Computed values

1. Rb5AuCl4 in I4/mmm: r²SCAN+rVV10 nearest neighbours (Rb–Cl) 3.25 Å, nearest neighbours (Rb–Au) 3.30 Å
2. Mg2HfPd3 in No. 123: r²SCAN nearest neighbours (Mg–Pd) 2.76 Å, nearest neighbours (Hf–Pd) 2.79 Å
3. SrFe5As3 in No. 63: r²SCAN nearest neighbours (Fe–As) 2.42 Å, nearest neighbours (Fe–Fe) 2.44 Å, nearest neighbours (Sr–As) 3.12 Å
4. Na3Cu(AsO4)(CO3) in No. 11: r²SCAN+U nearest neighbours (C–O) 1.27 Å, nearest neighbours (As–O) 1.66 Å, nearest neighbours (Cu–O) 1.96 Å, nearest neighbours (Na–O) 2.23 Å
5. LaNiCuGa5 in Imm2: r²SCAN nearest neighbours (Ni–Ga) 2.29 Å, nearest neighbours (Cu–Ga) 2.34 Å, nearest neighbours (La–Cu) 3.22 Å
6. RbSrInTe3 in Cmcm: r²SCAN+rVV10 nearest neighbours (In–Te) 2.75 Å, nearest neighbours (Sr–Te) 3.32 Å, nearest neighbours (Rb–Te) 3.69 Å
7. GaCmI in No. 164: r²SCAN+rVV10 nearest neighbours (Ga–Ga) 2.52 Å, nearest neighbours (Ga–Cm) 2.98 Å, nearest neighbours (Cm–I) 3.18 Å
8. MnFeCoGe in No. 216: r²SCAN nearest neighbours (Fe–Ge) 2.46 Å, nearest neighbours (Mn–Co) 2.46 Å, nearest neighbours (Mn–Fe) 2.46 Å
9. Ca3Pt2Ge4 in No. 12: r²SCAN nearest neighbours (Pt–Ge) 2.43 Å, nearest neighbours (Ca–Ge) 3.04 Å
10. Na2CuNiF6 in No. 14: r²SCAN+U nearest neighbours (Cu–F) 1.92 Å, nearest neighbours (Ni–F) 1.97 Å, nearest neighbours (Na–F) 2.23 Å
11. PbBe2(BO3)2 in No. 2: r²SCAN nearest neighbours (B–O) 1.36 Å, nearest neighbours (Be–O) 1.58 Å, nearest neighbours (Pb–O) 2.55 Å
12. Zn2TaMoO6 in P21/m: r²SCAN+U nearest neighbours (Ta–O) 1.95 Å, nearest neighbours (Zn–O) 1.99 Å, nearest neighbours (Mo–O) 2.12 Å